compound & symmetry & method & result \\
\hline
orthorhombic Cs$_{3}$AgO$_{2}$ & No. 72 & DFT-PBEsol & mean electronic relative permittivity 4.111; long-wavelength refractive index (mean over directions) 2.028 \\
monoclinic SrBi$_{2}$O$_{4}$ & No. 12 & MACE-MPA-0+D3(BJ) (machine-learned potential) & formation energy -1.94 eV/atom \\